Formula & System & Functional & Remark & ε$_{vert}$(+2→+1) − E$_{VBM}$(a-InGa$_{3}$Zn$_{2}$O$_{8}$) [eV] & Energy gained by relaxing the defect in charge state +1 from the geometry of charge state +2 [eV] & ε$_{vert}$(+1→+2) − E$_{VBM}$(a-InGa$_{3}$Zn$_{2}$O$_{8}$) [eV] & Energy gained by relaxing the defect in charge state +2 from the geometry of charge state +1 [eV] & Total mass-weighted displacement, +2/+1 [amu^½ Å] \\
\hline
N on O's site near the interface of amorphous HfO2 on amorphous InGa3Zn2O8 & 1.1 Å into the amorphous HfO2 from interface 1, at a site bonded to 3 Hf & HSE06 & one site in one model; a metastable level; includes a wider rearrangement of the stack; not converged with the cell's size; this method missed its lab check; includes rebonding & 4.05 & 1.65 & 0.70 & 1.71 & 20.4 \\